{"formula": "MnP-type NiSi", "sg": "Pnma", "case": "neutral Ni vacancy, 32-atom cell", "xc": "r2SCAN", "density of electronic states g(E) within roughly 0.4 eV on either side of the Fermi level [states/eV per atom]": 0.280}
{"formula": "HfTe2", "sg": "P-3m1, No. 164", "xc": "PBE+D3(BJ)", "density of electronic states g(E) within roughly 0.4 eV on either side of the Fermi level [states/eV per atom]": 0.279}
{"formula": "W2MoSi6", "sg": "Fmmm, No. 69", "case": "zirconium replacing tungsten, 1 in 6", "xc": "r2SCAN", "density of electronic states g(E) within roughly 0.4 eV on either side of the Fermi level [states/eV per atom]": 0.188}
{"formula": "NbReSi", "sg": "P31m, No. 157", "case": "arsenic replacing silicon (6-fold site), 1 in 9", "xc": "LAK", "density of electronic states g(E) within roughly 0.4 eV on either side of the Fermi level [states/eV per atom]": 0.427}
{"formula": "TiIn3O6", "sg": "R3", "xc": "RPBE", "remark": "doubtful", "density of electronic states g(E) within roughly 0.4 eV on either side of the Fermi level [states/eV per atom]": 0.284, "spin polarization around the Fermi energy [%]": 41.64}
{"formula": "Ni2CdO4", "sg": "I41/a, No. 88", "xc": "PBEsol", "density of electronic states g(E) within roughly 0.4 eV on either side of the Fermi level [states/eV per atom]": 0.335, "spin polarization around the Fermi energy [%]": 53.89, "maximum spin magnetic moment on a single atom [Bohr magnetons]": 0.693}
{"formula": "ordered In0.8Ga0.2Te", "sg": "R-3m, No. 166", "case": "bromine replacing tellurium (site 2 of 3), 20% Br", "xc": "r2SCAN", "density of electronic states g(E) within roughly 0.4 eV on either side of the Fermi level [states/eV per atom]": 0.316}
{"formula": "AlBSb2", "sg": "R3m, No. 160", "xc": "rSCAN", "density of electronic states g(E) within roughly 0.4 eV on either side of the Fermi level [states/eV per atom]": 0.046}
{"formula": "TaSiC2", "sg": "P3m1", "case": "Ga substituting for Si (site 3 of 3), 1 in 9", "xc": "optB86b-vdW", "density of electronic states g(E) within roughly 0.4 eV on either side of the Fermi level [states/eV per atom]": 0.251}
{"formula": "Cd3SeTe2", "sg": "C2, No. 5", "case": "neutral tellurium-on-cadmium antisite (next to 2 Se and 2 Te), 24-atom cell", "xc": "PBEsol", "density of electronic states g(E) within roughly 0.4 eV on either side of the Fermi level [states/eV per atom]": 0.074}
{"formula": "WGeSi", "sg": "I4mm, No. 107", "case": "hafnium replacing tungsten, 1 in 9", "xc": "PBEsol", "density of electronic states g(E) within roughly 0.4 eV on either side of the Fermi level [states/eV per atom]": 0.245}
{"formula": "TiTaSi4", "sg": "F222, No. 22", "xc": "r2SCAN", "density of electronic states g(E) within roughly 0.4 eV on either side of the Fermi level [states/eV per atom]": 0.259}
{"formula": "NiCuAl3", "sg": "P3m1, No. 156", "case": "cadmium replacing aluminum (next to 6 Al, 2 Cu and 3 Ni), 1 in 18", "xc": "PBE", "remark": "doubtful", "density of electronic states g(E) within roughly 0.4 eV on either side of the Fermi level [states/eV per atom]": 0.209}
{"formula": "AlB2-type YB2", "case": "zirconium replacing yttrium, 1 in 8", "xc": "WC", "density of electronic states g(E) within roughly 0.4 eV on either side of the Fermi level [states/eV per atom]": 0.317}
{"formula": "TaWN2", "sg": "Pmm2, No. 25", "case": "antimony replacing tungsten, 25% Sb", "xc": "PBEsol", "density of electronic states g(E) within roughly 0.4 eV on either side of the Fermi level [states/eV per atom]": 0.333}
{"formula": "AuCu3-type YIn3", "case": "neutral yttrium-site vacancy, 32-atom cell", "xc": "r²SCAN+D3(BJ)", "density of electronic states g(E) within roughly 0.4 eV on either side of the Fermi level [states/eV per atom]": 0.426}
{"formula": "ordered WGe0.5Si1.5", "sg": "P2/m, No. 10", "case": "antimony replacing germanium, 1 in 4", "xc": "r2SCAN", "density of electronic states g(E) within roughly 0.4 eV on either side of the Fermi level [states/eV per atom]": 0.167}
{"formula": "ordered LaPdPtGa1.5Al1.5", "sg": "P-3m1, No. 164", "xc": "revTPSS", "density of electronic states g(E) within roughly 0.4 eV on either side of the Fermi level [states/eV per atom]": 0.420}
{"formula": "rock-salt TiC", "case": "hafnium replacing titanium, 1 in 16", "xc": "PW91", "density of electronic states g(E) within roughly 0.4 eV on either side of the Fermi level [states/eV per atom]": 0.157}
{"formula": "NbWS2Te2", "case": "free-standing 2D crystal", "xc": "PBEsol+SOC", "remark": "doubtful", "density of electronic states g(E) within roughly 0.4 eV on either side of the Fermi level [states/eV per atom]": 0.503}
{"formula": "Ta2Nb4C3", "sg": "Cm, No. 8", "case": "hafnium replacing tantalum (site 2 of 2), 1 in 6", "xc": "PBE", "density of electronic states g(E) within roughly 0.4 eV on either side of the Fermi level [states/eV per atom]": 0.453}
{"formula": "ordered Ga0.75Al0.25As0.25Sb0.75", "sg": "P3m1, No. 156", "case": "selenium replacing antimony (next to 3 Al and 1 Ga), 16.7% Se", "xc": "r²SCAN+D3(BJ)", "density of electronic states g(E) within roughly 0.4 eV on either side of the Fermi level [states/eV per atom]": 0.128}
{"formula": "Be2YN2Br", "sg": "P-6m2, No. 187", "case": "neutral nitrogen-site vacancy, 24-atom cell", "xc": "TPSS", "remark": "doubtful", "density of electronic states g(E) within roughly 0.4 eV on either side of the Fermi level [states/eV per atom]": 0.266}
{"formula": "ZrTi2N3", "sg": "P-3m1, No. 164", "case": "neutral zirconium-site vacancy, 24-atom cell", "xc": "PBE+SOC", "density of electronic states g(E) within roughly 0.4 eV on either side of the Fermi level [states/eV per atom]": 0.368}
{"formula": "TaTi2Si3C6", "sg": "P3m1", "case": "N substituting for C (site 5 of 6), 4.17% N", "xc": "PBEsol", "remark": "doubtful", "density of electronic states g(E) within roughly 0.4 eV on either side of the Fermi level [states/eV per atom]": 0.169}
{"formula": "RhPtCo3Al10", "sg": "Pm", "case": "neutral Co vacancy (next to 8 Al, 1 Co and 1 Rh), 30-atom cell", "xc": "r2SCAN", "density of electronic states g(E) within roughly 0.4 eV on either side of the Fermi level [states/eV per atom]": 0.382}
{"formula": "Ge2SiC", "sg": "P3m1", "case": "Mg substituting for Si, 1 in 9", "xc": "GFN1-xTB (tight binding)", "density of electronic states g(E) within roughly 0.4 eV on either side of the Fermi level [states/eV per atom]": 0.172}
{"formula": "LiInTaNbN4", "sg": "F222, No. 22", "xc": "PBEsol", "density of electronic states g(E) within roughly 0.4 eV on either side of the Fermi level [states/eV per atom]": 0.294, "energy of mixing ΔE_mix (reference states: LiInTa2N4 and LiInNb2N4, both in space group I-4m2) [meV/atom]": -6.379}
{"formula": "GeSSe", "sg": "P3m1, No. 156", "case": "phosphorus replacing sulfur (site 1 of 2), 25% P", "xc": "vdW-DF-C09", "density of electronic states g(E) within roughly 0.4 eV on either side of the Fermi level [states/eV per atom]": 0.272}
{"formula": "NbWS2Se2", "sg": "P-6m2, No. 187", "xc": "LDA", "remark": "doubtful", "density of electronic states g(E) within roughly 0.4 eV on either side of the Fermi level [states/eV per atom]": 0.400}
{"formula": "ordered Hf0.5Zr0.5Zn", "sg": "Cmm2, No. 35", "xc": "PBEsol", "density of electronic states g(E) within roughly 0.4 eV on either side of the Fermi level [states/eV per atom]": 0.620}
{"formula": "C15 ZrW2", "xc": "PBE", "density of electronic states g(E) within roughly 0.4 eV on either side of the Fermi level [states/eV per atom]": 0.496}